Compound & System & Theory & Remark & O 1s BE shift (initial state only) vs. mean O BE of the defect-free film [eV] & Initial-state contribution to the O 1s binding energy shift, referenced to the same atom with no defect present [eV] \\
\hline
low-density a-InGaZnO4 model with ρ = 5.53 g·cm⁻³ & O atom (bonded to 1 In and 2 Ga; to 1 In, 2 Ga and 1 Zn without the defect; 2.85 Å from the defect) at interstitial H (charge -1; as a hydroxyl; nearest metals Ga at 2.4 Å, Zn at 2.5 Å, Ga at 2.7 Å, In at 2.9 Å and Zn at 3.0 Å) & r2SCAN & not checked against measurements; a learned potential made the glass; metals trap two of the electrons, and in HSE06 such forms are almost never as stable as charge +1; includes a lasting rearrangement of the glass; without the cell's charged background, about 0.2 eV higher per unit of positive charge; with the core hole its sign may differ & -0.06 & -0.06 \\